Computed values

Within ωB97M-V//r²SCAN+rVV10, the reaction [C4H9O3P]H* + Hf(NEtMe)4 → [C4H9O3P]Hf(NEtMe)3* + HNEtMe (Hf(NEtMe)4 = tetrakis(ethylmethylamido)hafnium) at a full inhibitor layer of butylphosphonic acid (bound by BuPO3H2 + OH* → PC4H10O3* + H2O; 3.4 per nm²) on amorphous SiO2 with 4.1×10¹⁴ OH/cm² (A = 1.45 nm² per cell) (remark: not checked against measurements; one patch of a glass that a learned potential made; the slab has a lower form; the top may be a constrained point on the way into the layer) is found to have an ETS relative to the separated reactants of -0.75 eV.